Simulation summary

1. MgLa<sub>2</sub>TiO<sub>6</sub> (R-3, No. 148), (11-20)-oriented surface, 5.6 Å slab: PBEsol electron affinity 2.37 eV
2. RbAsO2 (Pbcm): MACE-MPA-0+D3(BJ) (machine-learned potential) formation energy -1.70 eV per atom